{"formula": "Sr₂PdAu₃Sb₄", "sg": "P4̄m2, #115", "xc": "r²SCAN+rVV10", "CIELAB lightness L*": 72, "a* value": 0.00, "CIE b*": -4, "CIELAB chroma C*": 4}
{"formula": "CuSbSe₃", "sg": "Cmc2₁, #36", "xc": "r²SCAN+rVV10", "CIELAB lightness L*": 60, "a* value": 10, "CIE b*": -5, "CIELAB chroma C*": 11}
{"formula": "Lu3Ru2Cu", "sg": "P4/mmm", "xc": "r2SCAN meta-GGA", "CIELAB lightness L*": 75, "a* value": -4, "CIE b*": 3, "CIELAB chroma C*": 5}
{"formula": "SmCuAl", "sg": "P6̄2m, #189", "xc": "r2SCAN meta-GGA", "CIELAB lightness L*": 79, "a* value": -1, "CIE b*": 2, "CIELAB chroma C*": 2}
{"formula": "LaSc₂MgAu₄", "sg": "R3̄m, #166", "xc": "r2SCAN meta-GGA", "CIELAB lightness L*": 80, "a* value": 5, "CIE b*": 11, "CIELAB chroma C*": 12}
{"formula": "CaNi₂Al₂", "sg": "P4/nmm, #129", "xc": "r2SCAN meta-GGA", "CIELAB lightness L*": 84, "a* value": -1, "CIE b*": 7, "CIELAB chroma C*": 7}
{"formula": "Sc₄NiRu₂Zn", "sg": "R3̄m, #166", "xc": "r2SCAN meta-GGA", "CIELAB lightness L*": 71, "a* value": 4, "CIE b*": 1, "CIELAB chroma C*": 4}
{"formula": "La₂PdGa₃", "sg": "Fmmm, #69", "xc": "r2SCAN meta-GGA", "CIELAB lightness L*": 72, "a* value": 1, "CIE b*": 2, "CIELAB chroma C*": 2}